Q: What does r2SCAN give for a (1 0 3) slab of LaCo2Ge2 (lanthanum cobalt germanide) (space group I4/mmm, no. 139)?
A: The surface energy σ is 1.14 J m⁻².

Task: estimate the r2SCAN result for a (0001) slab of Ba3CrS5 (barium chromium sulfide) (space group P6_3/mcm, no. 193) (remark: perhaps lowered by a distortion).
Answer: surface energy σ 0.51 J m⁻²

Q: What does r2SCAN give for the intermetallic Ho2HgPb3(1 1 5) surface (space group Amm2, no. 38)?
A: The surface energy σ is 0.73 J m⁻².

Task: estimate the r2SCAN result for the hexagonal iron germanide(10-13) surface.
Answer: surface energy σ 1.36 J m⁻²

Task: estimate the r²SCAN+rVV10 result for the SSe3Sn3(1 0 2) surface (space group P2_1/m, no. 11).
Answer: surface energy σ 0.32 J m⁻²

Q: What does r2SCAN give for the (310) surface of NbMo4 (space group C2/m)?
A: The surface energy σ is 3.11 J m⁻².

Q: What does r2SCAN give for a (1 0 0) slab of Sr5Bi2Sb2 (strontium bismuth antimonide) (space group Cmce, no. 64)?
A: The surface energy σ is 0.55 J m⁻².

Q: What does r²SCAN+rVV10 give for a (0 1 0) slab of ruthenium tetracarbonyl (RuC4O4) (space group Ibam, no. 72)?
A: The surface energy σ is 0.08 J m⁻².

Task: estimate the r2SCAN result for a (1 0 1) slab of Sc4Ni2C5 (scandium nickel carbide) (space group Pmm2, no. 25) (spin-restricted).
Answer: surface energy σ 1.55 J m⁻²

Q: What does r2SCAN give for the intermetallic Au2ZnAl2(1 0 1) surface (space group Pmmn, no. 59)?
A: The surface energy σ is 1.04 J m⁻².

Q: What does r2SCAN give for the GePtTe(1 0 0) surface (space group P2_13, no. 198)?
A: The surface energy σ is 0.83 J m⁻².

Q: What does r²SCAN+rVV10 give for the Rb2S7Sb4(3 0 -2) surface (space group P2_1/c, no. 14)?
A: The surface energy σ is 0.29 J m⁻².

Q: What does r2SCAN give for a (1 0 0) slab of Fe5C2 (iron carbide) (space group C2/c, no. 15)?
A: The surface energy σ is 2.10 J m⁻².

Q: What does r²SCAN+rVV10 give for the (111) surface of Ba3Sn2 (space group P4/mbm)?
A: The surface energy σ is 0.61 J m⁻².

Q: What does r2SCAN give for the intermetallic Ca2Au3Ga2(0 1 0) surface (space group Cmcm, no. 63)?
A: The surface energy σ is 0.86 J m⁻².

Task: estimate the r2SCAN result for a (0 1 3) slab of BaCu2As4 (barium copper arsenide) (space group Fddd, no. 70).
Answer: surface energy σ 0.46 J m⁻²

Task: estimate the r2SCAN result for the O3SeZn4(1 0 2) surface (space group I-42m, no. 121).
Answer: surface energy σ 0.63 J m⁻²

Task: estimate the r2SCAN result for the γ-calcium orthogermanate(1 2 1) surface.
Answer: surface energy σ 1.10 J m⁻²

Task: estimate the r²SCAN+U result for the (10-1) surface of Ca2CrNbO6 (space group P21/c).
Answer: surface energy σ 1.52 J m⁻²

Q: What does r2SCAN give for a (0 1 0) slab of Cu2InS3 (copper indium sulfide) (space group Cc, no. 9)?
A: The surface energy σ is 0.54 J m⁻².

Task: estimate the r²SCAN+rVV10 result for the Ag2SbSe3(1 1 0) surface (space group Pnma, no. 62).
Answer: surface energy σ 0.53 J m⁻²

Q: What does r²SCAN+rVV10 give for a (1 2 0) slab of ZnTiNb2O8 (zinc titanium niobium oxide) (space group P2, no. 3)?
A: The surface energy σ is 1.34 J m⁻².

Q: What does r²SCAN+rVV10 give for the intermetallic CePd5Ag2(1 1 4) surface (space group I4/mmm, no. 139)?
A: The surface energy σ is 1.53 J m⁻².

Q: What does r2SCAN give for the CrHgO6Te(1 1 2) surface (space group C2/c, no. 15)?
A: The surface energy σ is 0.52 J m⁻².